First-principles data

According to PET-OMat-S (machine-learned potential), NaTl-type LiAl has a volume of 15.9 Å³/atom. Experimentally, bulk Si3N4 (c (cubic), Fd-3m) has a band gap of 4.8 eV. According to HSE06@PBE, the (0001) facet of β-Si3N4 (4.4 Å thick film) has a theoretical smallest direct gap of 2.824 eV. At the PBE level, the (10-10) facet of HgZnSe2 (P6_3mc, hexagonal) (11.0 Å thick film) shows a surface energy of 0.21 J/m2. At the SevenNet-0 (machine-learned potential) level, a neutral C vacancy (V_C) (next to 3 Ta and 3 W) in Ta3WC2 (P3m1, trigonal) (supercell size: 24 atoms, reference: pure elements) shows a formation energy of 0.88 eV. At the PBEsol level, a (001) thin film of AlN (approximately 10 Å thick) shows a lattice constant a of 2.867 Å, a mean distance to the nearest neighbour of 2.012 Å and a height between the outermost atoms of 8.162 Å. At the PBE level, a neutral Ni vacancy in NiS (P-3m1) (36-atom cell) shows a density of states within about 0.4 eV of the Fermi level of 0.750 states/eV per atom. According to r2SCAN, the (11-20) facet of ScAuSi (P-6m2, hexagonal) (6.3 Å thick film) has a mean distance to the nearest neighbour of 2.593 Å, a distance between the film's outermost nuclei of 4.530 Å and a shortest distance between two atoms of 2.480 Å. According to MACE-MPA-0 (machine-learned potential), a neutral O vacancy (V_O) (site 2 of 2) in Mg2ZnO3 (Immm, orthorhombic) (30-atom supercell under +1.5% (001) biaxial strain ({110} of the parent cubic lattice), pure-element chemical potentials) has a formation energy of 5.88 eV. At the PBEsol level, the (010) facet of GeSiAs2O (Cc, monoclinic) (6.3 Å thick film) shows a surface energy of 0.16 J/m2. According to r2SCAN, Zr substituting for Hf in HfTa2C3 (I4/mmm) (11.1% Zr) has a lattice constant a of 3.198 Å, a lattice constant c of 13.54 Å, a mean distance from the doped site to its 6 nearest neighbours of 2.287 Å and a change in volume per atom of 0.164 %. According to MACE-MPA-0 (machine-learned potential), CaZn2AsSb (P3m1) has an elastic constant C44 of 15.85 GPa, a Poisson's ratio (Hill average) of 0.311, a longitudinal speed of sound in a polycrystal of 3.865 km/s, a transverse speed of sound in a polycrystal of 2.023 km/s and an elastic Debye temperature of 234.0 K. According to GFN1-xTB (tight binding), Sc at the Ti position (Sc_Ti) in TiPtSe4 (P-3m1, trigonal) (site fraction 1/4) (remark: doubtful: it relaxed to a cell whose proportions differ from the given one's by over 8%) has a density of states within about 0.4 eV of the Fermi level of 0.950 states/eV per atom.